Calculated properties

formula & space group & case & theory & remark & result \\
\hline
monoclinic TiNbAl$_6$ & C2/m & -3.6% biaxial strain in the (100) plane & PET-MAD-S 1.6 (machine-learned potential) & - & total energy per atom referenced to zero strain 36.83 meV per atom; average in-plane stress (tensile positive) -11.54 GPa \\
MgIn3 & Pm-3m & - & MACE-MPA-0 (machine-learned potential) & - & cell volume per atom 25.1 Å³/atom \\
MgIr2Al & Fm-3m & - & r²SCAN & - & cell volume per atom 13.9 Å³/atom \\
trigonal Mg$_3$S$_2$Se & P$\bar{3}$m1 & - & LDA & - & static relative permittivity 15.0 \\
cubic sodium thioarsenate (Na$_3$AsS$_4$) & P$\bar{4}$3m & - & PBEsol & - & static relative permittivity 3.2 \\
NbSe2 & - & sheet, +1% uniaxial strain in its plane, at right angles to a shortest lattice vector & GFN1-xTB (tight binding) & - & wavenumber of the lowest-lying optical phonon at the Brillouin zone centre (negative if imaginary) 103.1 cm-1 \\
B2 NiMn & - & +2% biaxial strain in the (001) plane & LDA & doubtful & total energy per atom referenced to zero strain 3.812 meV per atom \\
tetragonal Cu$_2$PbGeS$_4$ & I$\bar{4}$ & -1.2% biaxial strain in the (001) plane & PET-MAD-S 1.6 (machine-learned potential) & - & cell volume per atom 21.6 Å³/atom \\
monoclinic Na$_2$GaAlO$_4$ & C2/m & - & HSE06@PBE & - & calculated E$_g$ 5.54 eV \\
monoclinic CuGa$_2$Al$_3$O$_8$ & Cm & +3.38% shear strain between [001] and [010] & SevenNet-l3i5 (machine-learned potential) & - & total energy per atom referenced to zero strain 1.949 meV per atom; shear stress component 2.030 GPa \\
tetragonal Al$_4$As$_3$PO$_{16}$ & I$\bar{4}$ & +1.5% uniaxial strain along [001] & PET-MAD-S 1.6 (machine-learned potential) & - & cell volume per atom 16.2 Å³/atom \\
tetragonal Nb$_2$SiC & P4/mmm & -1% biaxial strain in the (001) plane & r²SCAN & - & DOS within ~0.2 eV of E$_F$ 0.487 states/eV per atom; mean carrier speed at the Fermi energy 6.190 10⁵ m/s \\